DFT results

When a Hf atom occupying an Y lattice site (8-fold site) in Y<sub>3</sub>SbO<sub>7</sub> [Cmcm] (on 1 of 12 sublattice sites) is calculated with MS-PBEl (remark: doubtful: it includes the strain energy of another functional's geometry), the substitution energy is 2.26 eV.
When an In atom occupying a Ge lattice site (next to 1 Ge, 4 Si, 1 V and 4 W) in VW<sub>2</sub>Ge<sub>3</sub>Si<sub>3</sub> [I4mm] (on 1 of 12 sublattice sites) is calculated with GAM (remark: doubtful: it includes the strain energy of another functional's geometry), the substitution energy is 2.35 eV.
When Pt substituting for Ti in anatase TiO2 [I41/amd] (1 in 10) is calculated with HSE06, the substitution energy is 9.23 eV.
When Cr at a substitutional site in hcp Co (on 1 of 36 sublattice sites) is calculated with r2SCAN (remark: doubtful: it includes the strain energy of another functional's geometry), the substitution energy is 0.81 eV.
We ran PET-OMat-S (machine-learned potential) on a Fe atom occupying a Pt lattice site (site 2 of 2) in tin platinum sulfide (SnPt<sub>4</sub>S<sub>10</sub>) [P-1] (on 1 of 8 sublattice sites) (remark: doubtful: it includes the strain energy of another functional's geometry) and found that its substitution energy is 0.46 eV.
We ran MACE-MPA-0 (machine-learned potential) on Nb substituting for Ti (8-fold site) in Ti6MoCo5 [Immm] (1 in 12) and found that its substitution energy is 0.69 eV.
When Bi substituting for Mn in MnFe2Al [I4/mmm] (1 in 8) is calculated with PET-OMat-S (machine-learned potential), the substitution energy is 2.73 eV.
When a C atom occupying an As lattice site (site 6 of 6) in Ga<sub>4</sub>PAs<sub>3</sub> [Cm] (on 1 of 12 sublattice sites) is calculated with PBEsol, the substitution energy is 2.47 eV.
When an Al atom occupying a Cd lattice site (site 4 of 4) in magnesium cadmium sulfide (MgCd<sub>2</sub>S<sub>3</sub>) [P3m1] (on 1 of 12 sublattice sites) is calculated with HSE06 (remark: doubtful: it includes the strain energy of another functional's geometry), the substitution energy is 0.29 eV.
When a Sc atom occupying a Co lattice site in cobalt boride (Co<sub>2</sub>B) [I4/mcm] (on 1 of 16 sublattice sites) is calculated with PBEsol, the substitution energy is -0.04 eV.
When a P atom occupying a S lattice site in magnesium silver titanium sulfide (MgAg<sub>2</sub>TiS<sub>4</sub>) [I-4] (on 1 of 16 sublattice sites) is calculated with LDA (remark: doubtful: it includes the strain energy of another functional's geometry), the substitution energy is 2.46 eV.
We ran r2SCAN on Mn substituting for Li in Rb2LiAs [Cmcm] (1 in 8) and found that its substitution energy is 0.87 eV.
When a Zr atom occupying a La lattice site in La<sub>3</sub>Pd<sub>2</sub>CuAl<sub>3</sub> intermetallic [P31m] (on 1 of 9 sublattice sites) is calculated with r2SCAN (remark: doubtful: it includes the strain energy of another functional's geometry), the substitution energy is 0.58 eV.
When a C atom occupying a Se lattice site (3-fold site) in Chevrel-phase Mo<sub>3</sub>Se<sub>4</sub> (on 1 of 16 sublattice sites) is calculated with PBEsol, the substitution energy is 3.25 eV.
When a Pt atom occupying a Rh lattice site in calcium rhodium nickel germanide (Ca<sub>2</sub>RhNiGe<sub>2</sub>) [P-4m2] (on 1 of 4 sublattice sites) is calculated with r2SCAN, the substitution energy is -0.14 eV.
When a vanadium atom occupying a Mo lattice site in barium molybdenum fluoride (BaMoF<sub>6</sub>) [R-3] (on 1 of 4 sublattice sites) is calculated with r2SCAN (remark: doubtful: the run may have ended in a false, metastable or unconverged electronic or spin state), the substitution energy is -2.83 eV.